DFT results

[the study of adsorption in HSE06+D4 (starting from r²SCAN's structures)] ZrTi3As2(001) surface (space group I4mm): ΔE_ads(OH) at the HSE06-D4 level = -1.80 eV, HSE06-D4 E_ad of Cl = -2.63 eV, chlorine adsorption energy minus OH adsorption energy from HSE06 with the D4 dispersion correction = -0.83 eV
[the study of adsorption in HSE06+D4 (starting from r²SCAN's structures)] LaTaO4(010) surface (space group Cmc2_1): ΔE_ads(OH) at the HSE06-D4 level = 2.19 eV
[the study of adsorption in HSE06+D4 (starting from r²SCAN's structures)] LaYO2(O2) (space group Cm), (010)-oriented surface: ΔE_ads(OH) at the HSE06-D4 level = 0.78 eV
[the study of adsorption in HSE06+D4 (starting from r²SCAN's structures)] murdochite-type Ni6MnO8(311) surface: ΔE_ads(OH) at the HSE06-D4 level = -0.443 eV
[the study of adsorption in HSE06+D4 (starting from r²SCAN's structures)] pyrophanite (MnTiO3) (space group R-3), (0001) surface: ΔE_ads(OH) at the HSE06-D4 level = 0.61 eV
[the study of adsorption in HSE06+D4 (starting from r²SCAN's structures)] AlTiN2 (space group P4/mmm), (110) surface: ΔE_ads(OH) at the HSE06-D4 level = -1.698 eV
[the study of adsorption in HSE06+D4 (starting from r²SCAN's structures)] LiU3O8(010) surface (space group Amm2): ΔE_ads(OH) at the HSE06-D4 level = -0.40 eV
[the study of adsorption in HSE06+D4 (starting from r²SCAN's structures)] NiVO4(001) surface (space group C2/c), slab: large: ΔE_ads(OH) at the HSE06-D4 level = 1.107 eV
[the study of adsorption in HSE06+D4 (starting from r²SCAN's structures)] SrTeO4(010) surface (space group Pbcn), slab: large: ΔE_ads(OH) at the HSE06-D4 level = 2.06 eV
[the study of adsorption in HSE06+D4 (starting from r²SCAN's structures)] thortveitite-type Sc2Si2O7(110) surface: ΔE_ads(OH) at the HSE06-D4 level = 1.96 eV
[the study of adsorption in HSE06+D4 (starting from r²SCAN+rVV10's structures)] Ba3ScSb3(001) surface (space group P2_1/c) (remark: at this coverage): ΔE_ads(OH) at the HSE06-D4 level = -0.85 eV
[the study of adsorption in HSE06+D4 (starting from r²SCAN's structures)] Pr2NbO4(AsO4) (space group I-4m2), (100)-oriented surface: ΔE_ads(OH) at the HSE06-D4 level = 2.11 eV